DFT results

[rSCAN] tetragonal CaF4Mg (P4/mmm): effective mass of electrons = 0.54 mₑ
[hybrid DFT (HSE06)] Cu4Si2Se5S (Cm): effective mass of electrons = 0.19 mₑ
[DFT (r2SCAN)] rhombohedral ordered K0.8Na0.2At (R-3m): effective mass of electrons = 0.27 mₑ
[DFT-PBEsol] cubic As4Hf4IrRh3 (P-43m) (remark: doubtful: the gap is so narrow that the bands may be inverted): effective mass of electrons = 0.11 mₑ
[DFT (r2SCAN)] triclinic ordered Sr2Si0.75Ge0.25O4 (P1): effective mass of electrons = 0.46 mₑ
[DFT (r2SCAN)] monoclinic CaCd2Cs2S4 (C2/m): effective mass of electrons = 0.31 mₑ
[sX-LDA] monoclinic Hf2S4Se2Sn (Cm) (remark: doubtful): effective mass of electrons = 0.64 mₑ
[TPSS] monoclinic ordered Ba0.5Sr0.25Ca0.25Te (P2/m) (remark: doubtful): effective mass of electrons = 0.36 mₑ
[DFT (r2SCAN)] monoclinic Al4O12ScY3 (Pm) (remark: doubtful): effective mass of electrons = 4.82 mₑ
[TASK] tetragonal FrNa2S4Sb (I-42m): effective mass of electrons = 1.54 mₑ
[HISS] rhombohedral HfPtSe6Sn (R3), atomically thin sheet, 3 layers: effective mass of electrons = 1.34 mₑ
[r²SCAN+rVV10] MgPb2S2Se (P3m1): effective mass of electrons = 0.28 mₑ